DFT results

Within binary-encounter-Bethe (BEB) theory on Hartree-Fock orbitals with an ωB97M-V threshold, gaseous BrCN (name: cyanogen bromide) (remark: not checked against measurements) is found to have a maximum total ionisation cross section by electron impact of 6.45 Å² and a peak position of the electron-impact ionization cross section of 76 eV. Within HSE06, a germanium atom occupying a zirconium lattice site paired with an oxygen vacancy in monoclinic ZrO2 (P2_1/c) (in its lowest form at each charge) (remark: not checked against measurements) is found to have a ΔE^f (q = +2, EF = Ev, hydrostatic, ΔV/V0 = -1.5%) of -58 meV, a ΔE^f (q = +2, EF = Ev, hydrostatic, ΔV/V0 = +1.5%) of 14 meV, a formation enthalpy change of the defect in charge state +2 with -2% equibiaxial strain in the (001) plane, Fermi energy at the valence-band edge of -538 meV, a ΔEf (q = +2, EF = E_VBM) at -1% strain under uniaxial stress along [100] of -79 meV and a ΔEf (q = +2, EF = E_VBM) at +1% strain under uniaxial stress along [100] of 70 meV. Within transition-state theory on r2SCAN+rVV10, the reaction HfCp(NMe2)3 → Hf(C5H5)(NMe2)2* + NMe2* (HfCp(NMe2)3 = (cyclopentadienyl)tris(dimethylamido)hafnium) at a full inhibitor layer of diethyl sulfide (bound by Et2S → C2H5S* + C2H5*; 2.5 per nm²) on bare Ru(0001) slab (1.57 nm² cell, gas at 10 Pa) (remark: not checked against measurements; from a constrained structure, not a true saddle; the inhibitors move aside, over an unknown barrier; the product can fall back, so it assumes a further step that takes 1 s; with estimated vibrations) is found to have a lg(r_net / s⁻¹) per site, competing pathways excluded, T = 150 °C of -35.2, a lg(r_net / s⁻¹) per site, competing pathways excluded, T = 250 °C of -32.4 and a lg(r_net / s⁻¹) per site, competing pathways excluded, T = 350 °C of -30.5. SiH2(NEt2)2 adsorbed on β-Si3N4(0001) with 6.0 F and 6.0 NH per nm² (coverage 0.67 per nm², intact) was studied in rev-vdW-DF2//r2SCAN+rVV10 (remark: not checked against measurements), where its adsorption energy E_ads (negative = exothermic) equals -0.62 eV. A boron atom occupying a gallium lattice site in GaInZnO4 (R3m) (ordered model, charge +2, B relaxed off the site, no free-carrier scattering, averaged over directions) was studied in PBEsol (partly with r2SCAN force constants) + T-matrix and Boltzmann transport (remark: the same calculation in r2SCAN missed its lab check on dopants that give free carriers; the defect's scattering is probably a little low; the real, disordered material conducts heat much less well), where its defect density threshold for 10% suppression of κph at T = 300 K equals 1.7e+19 cm⁻³ and its defect density threshold for 50% suppression of κph at T = 300 K equals 2.8e+20 cm⁻³. Within RPBE//r2SCAN+rVV10, the reaction O-H* + AlMe3 → O-AlMe2* + CH4 (first ligand exchange) on a-SiO2 (4.1 OH/nm²) (1.45 nm² cell) (remark: not checked against measurements; one patch of a glass that a learned potential made) is found to have a ΔE_ads of the pre-reaction complex (negative when bound) of -0.24 eV, an E_rxn (non-interacting reactants to non-interacting products) of -2.00 eV, a reaction energy at the best site found, after byproduct desorption and relative to the separated reactants of -2.10 eV, a ΔE (separated reactants → adsorbed products, before desorption) of -1.83 eV and an energy change on desorption of the product molecule (adsorbed → gas) of -0.17 eV. O trapped at a vacancy of Rh in AlRh (Pm-3m) (O next to 4 Al and 1 Rh) was studied in r2SCAN+rVV10 on rescaled r2SCAN geometries (remark: not checked against measurements), where its interstitial O–vacancy binding energy without zero-point correction (positive = attractive) equals 2.47 eV and its zero-point-corrected vacancy binding energy E_bind of interstitial O (ZPE from r2SCAN, positive when binding is favorable) equals 2.49 eV. the second transition state in the aqueous cleavage of the Ge-O bond of Ge(OH)3-OGe(OH)3 (a cluster model of GeO2) by OH⁻ (3 further explicit waters, etchant at 1 mol/L, associative path; at this point: Ge-O breaks) was studied in B3LYP-D4/C-PCM, where its interatomic distance r(Ge-O) for the bond to the departing group equals 2.489 Å and its abs(ν_imag) equals 96 cm-1. Within scalar-relativistic LDA, an isolated system of one neutral oxygen atom and one neutral gold atom (lowest electronic state found, classical scattering by the repulsive part of the potential, by centre-of-mass energy) (remark: not checked against measurements) is found to have a transport cross section at 100 eV of 2.95 Å², a transport cross section at 300 eV of 1.83 Å², a transport cross section at 1000 eV of 0.969 Å² and a transport cross section at 3000 eV of 0.472 Å². Within HSE06-D3(BJ)//r2SCAN+rVV10 with a ωB97M-V cluster correction, the reaction GeH3SiH3(g) + H* → GeH3* + SiH4(g) (exchange with a surface group; the molecule's Ge atom gives one of its own H atoms to the leaving group, and takes the surface's) at a surface Ge atom next to Ge on hydrogen-covered Si(001) with a (2×1) reconstruction (2.36 nm² cell) (remark: not checked against measurements) is found to have a ΔE_ads of the pre-reaction complex (negative when bound) of -0.50 eV, an E_rxn (non-interacting reactants to non-interacting products) of -0.51 eV, a ΔE (separated reactants → adsorbed products, before desorption) of -0.71 eV and an energy change on desorption of the product molecule (adsorbed → gas) of 0.21 eV. Within r2SCAN+rVV10//rev-vdW-DF2, the surface reaction SiH4* + Cl* → SiH3* + HCl* on the Si-terminated Mo3Si(110) surface (remark: the same calculation in rev-vdW-DF2 missed its lab check) is found to have an E_act vs. separately adsorbed reactants of 1.44 eV. gaseous SiI2 (name: diiodosilylene) was studied in PBE0-D3(BJ)//ωB97X-D3(BJ) (remark: not checked against measurements), where its vertical electron affinity (VEA) equals 1.59 eV, its adiabatic EA equals 1.86 eV and its E(neutral) − E(anion) at the anion's equilibrium geometry equals 1.94 eV. Within transition-state theory on r2SCAN+rVV10, the reaction HfCp(NMe2)3 → Hf(C5H5)(NMe2)2* + NMe2* (HfCp(NMe2)3 = (cyclopentadienyl)tris(dimethylamido)hafnium) at a full inhibitor layer of 1-hexyne (bound by BuCCH → C6H9* + ½ H2; 6.1 per nm²), less one molecule per cell, on bare Cu(111) slab (1.48 nm² cell, gas at 10 Pa) (remark: not checked against measurements; a surface atom is drawn up, over an unknown barrier; from a constrained structure, not a true saddle; the final products' energy is unknown; with estimated vibrations) is found to have a lg(r_net / s⁻¹) per site, competing pathways excluded, T = 150 °C of -49.8, a lg(r_net / s⁻¹) per site, competing pathways excluded, T = 250 °C of -41.3 and a lg(r_net / s⁻¹) per site, competing pathways excluded, T = 350 °C of -35.5. the gas-phase dissociation Ta(NtBu)F3 → Ta(NtBu)F2 + F was studied in PBE0-D3(BJ)//ωB97X-D3(BJ) (remark: not checked against measurements), where its BDE at 0 K equals 6.37 eV. Within scalar-relativistic r2SCAN, an isolated pair of neutral Ti and Tl atoms (lowest electronic state found, positive if the Tl end is positive) is found to have a dipole moment μ at an interatomic distance of 0.3 Å of 1.97 D, a dipole moment μ at an interatomic distance of 0.35 Å of 2.31 D, a dipole moment μ at an interatomic distance of 0.4 Å of -0.60 D, a dipole moment μ at an interatomic distance of 0.45 Å of 2.65 D, a dipole moment μ at an interatomic distance of 0.5 Å of 1.71 D and a dipole moment μ at an interatomic distance of 0.6 Å of -4.54 D. atomic H adsorbed on a free monolayer of MoS2, with one top S in 16 missing (coverage 0.72 per nm²) was studied in r2SCAN+rVV10 (remark: not checked against measurements), where its adsorption energy E_ads (negative = exothermic) equals -2.70 eV and its adsorption energy E_ads, with ½ E(H2) as the adsorbate reference equals -0.36 eV. the gas-phase dissociative electron attachment e⁻ + SiBr(OMe) → SiBr⁻ + OCH3 was studied in B2GP-PLYP-D3(BJ)//ωB97X-D3(BJ) (remark: not checked against measurements), where its thermodynamic energy threshold E_thr at 0 K equals 3.46 eV. Within ωB97M-V//ωB97X-D3(BJ), the gas-phase dissociative electron attachment e⁻ + SiH3Br → SiH2Br + H⁻ (remark: not checked against measurements) is found to have a thermodynamic energy threshold E_thr at 0 K of 3.11 eV. Within r2SCAN+rVV10, one H2O molecule in amorphous Si4O5N2 (at one cell's bottleneck, in a ring of 9 Si, 2 N and 7 O atoms, centred 2.12 Å from the nearest atom of the undisturbed glass, closest contact O to Si 2.03 Å) (remark: not checked against measurements; a learned potential made the glass; for the intact gas, which may also react with the glass; a lower path may be missing; the top is approximate, as no saddle converged) is found to have a permeation barrier (highest point on the lowest-barrier path through the glass, relative to the free gas) of 0.06 eV, a migration energy Em (deepest site to the peak of the lowest-barrier path across the glass) of 1.22 eV and a zero-point contribution to the permeation barrier of 0.12 eV. Within ωB97X-D3(BJ), gaseous Zn(SMe) (name: (methanethiolato)zinc) is found to have a zero-point energy of 1.055 eV, a lowest harmonic vibrational frequency of 87 cm-1 and a max. harmonic vib. freq. of 3164 cm-1. Within HSE06 (partly with r2SCAN force constants) + T-matrix and Boltzmann transport, a vacancy on O's site in wurtzite BeO (P63mc) (charge +2, no free-carrier scattering, 1e20 defects/cm³, 300 K, relaxation-time approximation) (remark: the same calculation in r2SCAN missed its lab check on dopants that give free carriers; the defect's scattering is probably a little low; a lower structure may have been missed; this charge state may not be the stable one) is found to have a phonon frequency at 50% cumulative lattice thermal conductivity of 6.8 THz and a mean free path below which phonons carry 50% of the heat of 68 nm. SiF2I adsorbed on Si-terminated tetragonal MoSi2(112) was studied in rev-vdW-DF2 (remark: some starts fell apart, so it may be short-lived), where its net adsorbate charge (Bader partitioning of the electron density) equals -0.28 e, its Δφ on adsorption at 1.24 nm² per adsorbate equals 0.46 eV and its harmonic ν_max of the adsorbate equals 874 cm-1. Within rev-vdW-DF2, the reaction CHCHCHCHCCHC* + O* → CCHCHCHCCHC* + OH* on Ir(111) is found to have a r(C···H) of the scissile bond in the transition structure of 1.31 Å, a dTS(H-O), forming bond of 1.31 Å, a ν_imag of the transition state (magnitude, slab frozen) of 1404 cm-1, a net Bader charge on the adsorbate in the activated complex of -1.25 e and a change in forward activation energy on including zero-point energy of -0.15 eV. gaseous Hf(vinyl)4 (name: tetravinylhafnium) was studied in binary-encounter-Bethe (BEB) theory on Hartree-Fock orbitals with an ωB97M-V threshold (remark: not checked against measurements; Hartree-Fock's electronic state may differ from DFT's), where its total electron-impact ionization cross section at 10 eV equals 0.197 Å², its total electron-impact ionization cross section at 12 eV equals 1.70 Å², its total electron-impact ionization cross section at 15 eV equals 4.69 Å², its total electron-impact ionization cross section at 20 eV equals 9.82 Å², its total electron-impact ionization cross section at 30 eV equals 17.2 Å² and its total electron-impact ionization cross section at 50 eV equals 23.0 Å². the gas-phase reaction SnMeF3 → SnMeF2 + F was studied in r2SCAN-D4//PBE0-D3(BJ), where its BDE at 298 K equals 468.6 kJ/mol. a Si DB (back bonds: 2 Ge, 1 Si) near the HfO2/SiO2/Si0.75Ge0.25(001) interface (Si0.75Ge0.25 pseudomorphic to Si) (0.6 Å into the Si0.75Ge0.25 from interface 4, the lower (001) face of Si0.75Ge0.25 against SiO2, total charge +1, reaction: Si-H + H on an anion → bare Si + H2) was studied in r2SCAN (remark: one path at one site in one model; the same calculation in HSE06 missed its lab check), where its energy of the initial configuration referenced to the lone neutral dangling bond, a free H2 molecule and a hole at the Si0.75Ge0.25 VBM equals 0.90 eV and its transition state energy (ETS) with respect to the isolated neutral DB, gaseous H2 and a hole at the Si0.75Ge0.25 valence band edge equals 1.31 eV. Within PBEsol ΔSCF on r2SCAN+rVV10 geometries, a Cl atom (bonded to Mo, and to 2 W of the surface) of intact adsorbed MoO2Cl2 on W(110) (clean surface) (coverage 0.88 per nm²) (remark: not checked against measurements; partly dissociated, with a bond stretched by over 18%; at best metastable, as a reacted form is lower) is found to have a Cl 2p3/2 binding energy shift relative to Cl bonded to Mo in gas-phase MoO2Cl2 (work function of the adsorbate-free surface added) of -2.52 eV. Within PBEsol on r2SCAN+rVV10 geometries, a free-standing (101) film of 6 cation layers cut from rutile (P42/mnm) SnO2 (at +2% biaxial strain, bare) (remark: not checked against measurements) is found to have a surface formation energy (mean of both faces, relative to the equally strained crystal) of 1.60 J/m2, an energy relative to the bulk rutile (P42/mnm) phase without strain of 485.5 meV per cation, an energy of the equally strained crystal that it was cut from relative to the bulk rutile (P42/mnm) phase without strain of 14.4 meV per cation and an absolute electrostatic potential energy difference between the vacuum regions on either side of the slab of 0.00 eV. Within DD-r2SCAN, boron on a lattice site paired with indium on a lattice site in Si (in its lowest form at each charge) (remark: the pair may not be bound) is found to have a relaxation volume for q = -2, EF at the VBM of -5.8 Å³, a relaxation volume at charge -2, Fermi level at the bottom of the conduction band of -0.4 Å³, a strain derivative of the defect formation energy, dE_f/dε, for biaxial tension in the (001) plane, q = -2, EF at the VBM of 46 meV/%, a lowest slope of formation energy vs. tensile strain among defect orientations, uniaxial stress along [110], charge -2, Fermi level at the valence band maximum of 15 meV/% and a maximum strain derivative of the defect formation energy over orientations, uniaxial tension along [110], charge state -2, Fermi level at the VBM of 28 meV/%. A nickel atom occupying a gallium lattice site in GaN (charge 0, spin 3/2, about C3v symmetry, nucleus: Ni with 4 N at 1.94 to 1.95 Å, part of the defect and with the most spin) was studied in r2SCAN on HSE06 geometries (remark: transition-metal guests' couplings missed their lab check; the orbital term is left out, and may be large), where its b(⁶¹Ni) (A∥ = a_iso + 2b) equals 0.73 MHz. Within LAK on r2SCAN geometries, a Zn atom (bonded to 4 O; 3.67 Å from the defect) at interstitial H (charge -1; as a hydroxyl; nearest metals Zn at 2.4 Å, Zn at 2.4 Å, Zn at 2.5 Å, In at 2.8 Å and In at 2.9 Å) in amorphous InGaZnO_x (In/Ga/Zn molar ratio 3/1/2) (remark: such values missed their lab check; a learned potential made the glass; metals trap two of the electrons, and in HSE06 such forms are almost never as stable as charge +1; the sign means little, as η is near 1) is found to have a nuclear quadrupole coupling constant C_Q of ⁶⁷Zn of -9.0 MHz. Within HSE06//r2SCAN+rVV10, a single Cu adatom on 4H-SiC(0001), with one H on each top Si atom (remark: the same calculation in r2SCAN+rVV10 missed its lab check on barriers) is found to have a lowest hopping diffusion barrier of 0.018 eV.